Computed values

formula & case & method & remark & (+1/-1) transition level below the conduction band [eV] \\
\hline
single F-for-O substitution in amorphous-phase InGaZnO4 & O site, original bond lengths 2.02 Å (Ga) and 2.11, 2.16, 2.29 Å (In) & r2SCAN & a learned potential made the glass; not checked against measurements; one site in one model; in a larger cell the conduction band may take its electrons & -1.60 \\